DFT results

According to DFT-r2SCAN, Sc8As3PS4 (No. 166) has a ρλ along the worst axis of 16.1 ×10⁻¹⁶ Ω m². At the DFT-r2SCAN level, Co2YSi4 (No. 62) shows a ρλ along the worst axis of 84.1 ×10⁻¹⁶ Ω m².